NbNi5 [C2/m] by r2SCAN → average distance from the Nb site to its 12 nearest neighbors 2.551 Å
Ca2SnO4 (dicalcium stannate) [Pbam], biaxial ε_∥ = -1.5%, (010) plane by MS-B86bl → energy relative to the unstrained structure 4.464 meV/atom, direction-averaged in-plane stress σ_ip (positive for tension) -3.452 GPa
Li2SiSO6 [R3] by MS2 → atomic volume 8.5 Å3/atom
Ba2HfTaO6 [P4/mmm], biaxial ε_∥ = +1%, (110) plane by MACE-MPA-0 (machine-learned potential) → atomic volume 14.7 Å3/atom
Al4As3Sb [P-4m2] by r2SCAN → photon energy at which the absorption coefficient reaches 10 μm⁻¹ 2.920 eV, R at 589 nm 30.05 %, 589 nm refractive index 3.426, extinction coefficient at 589 nm 0.055, 193 nm refractive index 1.213, extinction coefficient at 193 nm 2.597
Pu4SeS3 [Pm-3m] by SCAN+rVV10 → density of states within about 0.2 eV of the Fermi energy 3.253 states/eV per atom, spin polarization near the Fermi level 93.54 %, largest atomic spin magnetic moment 5.534 μB
Hf5RhIr4 [P4/mmm] by PBEsol+DMFT → largest long-lived d-shell local moment in the paramagnetic state 0.079 μB, instantaneous d-shell moment (maximum over sites) 1.226 μB, quasiparticle mass renormalisation 1.013
Cd3S2Te [Cm], Imm2 ordering by HSE06 → lattice constant a 7.471 Å, length of lattice vector b 12.98 Å, unit-cell parameter c 4.321 Å, theoretical density 5.141 g/cm³, ⟨d_NN⟩ 2.597 Å
Pb3In2O6 [I4/mmm] by r2SCAN+rVV10 → photon energy at which the absorption coefficient reaches 10 μm⁻¹ 2.606 eV, R at 589 nm 23.11 %, 589 nm refractive index 2.842, extinction coefficient at 589 nm 0.154, 193 nm refractive index 2.252, extinction coefficient at 193 nm 1.667
Li2CdSiS2Se2 [C2] by HSE06 → calculated minimum direct band gap 3.374 eV, directionally averaged hole effective mass (harmonic mean) 1.283 m₀, Voigt–Reuss–Hill shear modulus 19.25 GPa, Young's modulus (Voigt–Reuss–Hill average) 50.05 GPa, Poisson's ratio (Voigt–Reuss–Hill average) 0.300, polycrystalline longitudinal sound velocity 4.369 km s⁻¹
RbGaBr6 [P1] by r2SCAN → bulk modulus B_0 6 GPa
AlSBr [R3m] by PET-OMAD-S+D3(BJ) (machine-learned potential) → formation energy from the elements -1.21 eV atom⁻¹
Ca4N2HBr [R-3m] by DD-r2SCANH → calculated band gap 3.80 eV
BaNi4InO7 [F-43m], parallel spin alignment by LDA → largest atomic spin magnetic moment 0.897 μB
As10Te3 [R-3m], P = 1.5 GPa by r2SCAN+D3(BJ) → atomic volume 22.9 Å3/atom
C6H5BrN2 [P-1], P = 1 GPa by HISS+SOC (remark: doubtful) → average electron effective mass 5.18 m₀